DFT results

Ba2SrIn4O9 in R32 by SevenNet-l3i5 (machine-learned potential) -> C44 24.14 GPa, highest phonon frequency at q = 0 for the cell used in the calculation 601.9 cm-1, ν_VRH 0.330, longitudinal wave speed cL in a polycrystal 5.000 km s⁻¹, polycrystalline shear wave velocity 2.517 km s⁻¹, ΘD (elastic) 334.6 K
HgZnSn2Sb4 in I-4 by PET-OMat-S (machine-learned potential) -> C44 23.09 GPa, ν_VRH 0.310, longitudinal wave speed cL in a polycrystal 3.096 km s⁻¹, polycrystalline shear wave velocity 1.623 km s⁻¹, ΘD (elastic) 165.9 K
Hg4S2SeTe in I-42m by PET-MAD-S 1.6 (machine-learned potential) -> C44 19.59 GPa, ν_VRH 0.375, longitudinal wave speed cL in a polycrystal 2.937 km s⁻¹, polycrystalline shear wave velocity 1.315 km s⁻¹, ΘD (elastic) 143.3 K
K4Na2PSb in P-6m2 by PET-OMat-S (machine-learned potential) -> C44 8.18 GPa, ν_VRH 0.252, longitudinal wave speed cL in a polycrystal 3.529 km s⁻¹, polycrystalline shear wave velocity 2.032 km s⁻¹, ΘD (elastic) 205.3 K
AuPtTi2 in P4/mmm by MACE-MPA-0 (machine-learned potential) -> C44 80.53 GPa, ν_VRH 0.373, longitudinal wave speed cL in a polycrystal 4.264 km s⁻¹, polycrystalline shear wave velocity 1.917 km s⁻¹, ΘD (elastic) 254.2 K
CoMo2Ti3 in P4/mmm by PET-OMat-S (machine-learned potential) -> C44 22.47 GPa, ν_VRH 0.412, longitudinal wave speed cL in a polycrystal 5.344 km s⁻¹, polycrystalline shear wave velocity 2.066 km s⁻¹, ΘD (elastic) 283.2 K
AuRu2Y3 in P4/mmm by DFT (PBEsol) -> C44 40.62 GPa, ν_VRH 0.327, longitudinal wave speed cL in a polycrystal 4.326 km s⁻¹, polycrystalline shear wave velocity 2.193 km s⁻¹, ΘD (elastic) 269.5 K
BiIn2Te in R-3m by PET-OMat-S (machine-learned potential) -> C44 17.92 GPa, ν_VRH 0.371, longitudinal wave speed cL in a polycrystal 2.773 km s⁻¹, polycrystalline shear wave velocity 1.256 km s⁻¹, ΘD (elastic) 133.8 K
PdAuSb2 in P-3m1 by SevenNet-l3i5 (machine-learned potential) -> C44 9.96 GPa, ν_VRH 0.433, longitudinal wave speed cL in a polycrystal 3.270 km s⁻¹, polycrystalline shear wave velocity 1.124 km s⁻¹, ΘD (elastic) 134.3 K
AuCdCuGeTe4 in I-4 by PET-OMAD-S (machine-learned potential) -> C44 21.15 GPa, ν_VRH 0.360, longitudinal wave speed cL in a polycrystal 3.264 km s⁻¹, polycrystalline shear wave velocity 1.528 km s⁻¹, ΘD (elastic) 165.7 K
GaLaYZn in F-43m by DFT (PBEsol) -> C44 45.75 GPa, direction-averaged Drude plasma frequency 3.162 eV, orientation-averaged ρλ product 18.97 10⁻¹⁶ Ω m², ν_VRH 0.271, longitudinal wave speed cL in a polycrystal 4.098 km s⁻¹, polycrystalline shear wave velocity 2.297 km s⁻¹
Ta2W2Cu in I4/mmm by PET-OMat-S (machine-learned potential) -> C44 87.38 GPa, ν_VRH 0.355, longitudinal wave speed cL in a polycrystal 4.428 km s⁻¹, polycrystalline shear wave velocity 2.097 km s⁻¹, ΘD (elastic) 277.6 K
AsIn2LiS2 in I-4m2 by PET-OMat-S (machine-learned potential) -> C44 25.13 GPa, ν_VRH 0.282, longitudinal wave speed cL in a polycrystal 3.992 km s⁻¹, polycrystalline shear wave velocity 2.201 km s⁻¹, ΘD (elastic) 248.5 K
HfVCN in P-6m2 by PET-MAD-S 1.6 (machine-learned potential) -> C44 132.3 GPa, ν_VRH 0.240, longitudinal wave speed cL in a polycrystal 6.754 km s⁻¹, polycrystalline shear wave velocity 3.949 km s⁻¹, ΘD (elastic) 599.0 K
Cu2GaAlTe4 in I-4 by PET-OMAD-S+D3(BJ) (machine-learned potential) -> C44 30.85 GPa, ν_VRH 0.339, longitudinal wave speed cL in a polycrystal 3.907 km s⁻¹, polycrystalline shear wave velocity 1.931 km s⁻¹, ΘD (elastic) 217.8 K
AlInMgSe4 in I-4 by PET-OMat-S (machine-learned potential) -> C44 24.46 GPa, ν_VRH 0.268, longitudinal wave speed cL in a polycrystal 3.498 km s⁻¹, polycrystalline shear wave velocity 1.970 km s⁻¹, ΘD (elastic) 214.3 K